{"compound": "BiSbTe₂Br₂", "space_group": "Pm", "method": "HSE06+D3(BJ)", "volume [Å³/atom]": 32.8}
{"compound": "Er2Ni2Al", "space_group": "Immm", "method": "HISS", "density of electronic states g(E) within roughly 0.2 eV on either side of the Fermi level [states/eV per atom]": 0.428, "spin polarisation near the Fermi level [%]": -1.46, "highest spin magnetic moment among all atomic sites [μ_B]": 3.024}
{"compound": "LaLuSbBi", "space_group": "Cm", "method": "r²SCAN", "calculated band gap E_g [eV]": 0.00}
{"compound": "Mg₂Cd₃S₄Se", "space_group": "Imm2", "system": "(001)-plane biaxial strain: +1.5%", "method": "GGA-PBEsol", "volume [Å³/atom]": 24.6}
{"compound": "V₃MoO₆", "space_group": "R3", "method": "r²SCAN+D3(BJ)", "remark": "doubtful", "density of electronic states g(E) within roughly 0.2 eV on either side of the Fermi level [states/eV per atom]": 0.487, "spin polarisation near the Fermi level [%]": 97.28, "highest spin magnetic moment among all atomic sites [μ_B]": 1.552}
{"compound": "BaCd₂N₂", "space_group": "P3̄m1", "method": "HISS+SOC", "calculated minimum vertical band gap [eV]": 1.277}
{"compound": "ScPtCuZn", "space_group": "F4̄3m", "method": "HSE", "formation energy from the elements [eV atom⁻¹]": -0.72}
{"compound": "Mg2HfTiN4", "space_group": "P2/m", "method": "HSE", "formation energy from the elements [eV atom⁻¹]": -1.53}